When triclinic K₄Nb₂Si₈O₂₃ (P1̄, no. 2) is calculated with DFT-r2SCAN, the r2SCAN-calculated gap in the absence of spin-orbit effects is 4.52 eV. We ran DFT-r2SCAN on orthorhombic Hf₂Rh₃Ir₃ (Pmmm, no. 47) and found that its atomic volume is 15.2 Å3/atom. When triclinic NaSn₂MoF₈ (P1̄, no. 2) is calculated with r²SCAN+U, the Vzz at the Na nucleus is 2.47 ×10²¹ V/m², the electric field gradient asymmetry η at the sodium nucleus is 0.39, the absolute value of the nuclear quadrupole coupling constant of sodium is 6.22 MHz, the highest-frequency Na NQR line is 3.18 MHz, the Vzz at the Sn nucleus is -20.9 ×10²¹ V/m² and the electric field gradient asymmetry η at the tin nucleus is 0.03. When orthorhombic Cr₂SeSBr₂ (Pmm2, no. 25) is calculated with r²SCAN+rVV10, the average net Bader charge per Cr atom is 1.38 e, the average net Bader charge per Se atom is -0.77 e, the average net Bader charge per S atom is -0.93 e and the average net Bader charge per Br atom is -0.53 e. We ran r²SCAN+U on SrLaMn2O6 (I-42m) and found that its saturation magnetic polarisation Js is 0.71 T and its degree of spin polarisation at the Fermi energy is 100 %. When Zr3Fe2Cu2P4 (P-3m1) is calculated with DFT-r2SCAN, the calculated band gap is 0.00 eV. We ran DFT-r2SCAN on sillenite Bi₁₂AlO₂₀ and found that its lightness in the CIE L*a*b* color space is 49, its CIELAB a* is -1, its CIE b* is -5 and its CIE 1976 a,b chroma is 5. When tetragonal SmScGe (I4/mmm, no. 139) is calculated with DFT-r2SCAN, the Sm 5d partial density of states at the Fermi level per eV per Sm atom is 0.46, the Sc 3d partial density of states at the Fermi level per eV per Sc atom is 0.82, the Ge 4s partial density of states at the Fermi level per eV per Ge atom is 0.005 and the Ge 4p partial density of states at the Fermi level per eV per Ge atom is 0.11. When V6CrAl (Pm-3) is calculated with DFT-r2SCAN, the lightness in the CIE L*a*b* color space is 83, the CIELAB a* is 0.00, the CIE b* is 5 and the CIE 1976 a,b chroma is 5. We ran r²SCAN+rVV10 on triclinic C₄H₁₁NO₆P₂ (P1̄, no. 2) and found that its energy spacing of the two uppermost valence bands is 0.13 eV. When tetragonal La₂Cu₄ZnAl₃ (P4̄m2, no. 115) is calculated with DFT-r2SCAN, the La 5d partial density of states at the Fermi level per eV per La atom is 1.46, the La 4f partial density of states at the Fermi level per eV per La atom is 0.095, the Cu 3d partial density of states at the Fermi level per eV per Cu atom is 0.13, the Zn 3d partial density of states at the Fermi level per eV per Zn atom is 0.012 and the Al 3p partial density of states at the Fermi level per eV per Al atom is 0.75. When monoclinic K₂CaRhO₄ (P2/m, no. 10) is calculated with DFT-r2SCAN, the total magnetic moment per atom is 0.12 μB per atom. We ran DFT-r2SCAN on orthorhombic Y₂CuGe (Amm2, no. 38) and found that its modulus of rigidity (G) is 49.9 GPa, its elastic modulus is 123 GPa, its transverse contraction ratio is 0.24, its calculated density is 5.77 g/cm3, its bulk modulus is 77.7 GPa and its universal anisotropic index is 0.19. We ran DFT-r2SCAN on Sr3CuIn3 (C2/m) and found that its bulk resistivity times mean free path along the axis where the product is largest is 71.2 ×10⁻¹⁶ Ω m². We ran DFT-r2SCAN on tetragonal MgPd₁₂In₃ (P4/mmm, no. 123) and found that its palladium 4d occupation number per atom is 9.4, its DOS-weighted average of E − EF over occupied Pd 4d states is -2.49 eV, its indium 5s occupation number per atom is 1.1, its DOS-weighted average of E − EF over occupied In 5s states is -5.96 eV, its indium 5p occupation number per atom is 1.9 and its DOS-weighted average of E − EF over occupied In 5p states is -3.62 eV. We ran DFT-r2SCAN on tetragonal CsGa₃ (I4̄m2, no. 119) and found that its average Bader volume of Cs is 33.4 Å³ and its average Bader volume of Ga is 23.6 Å³.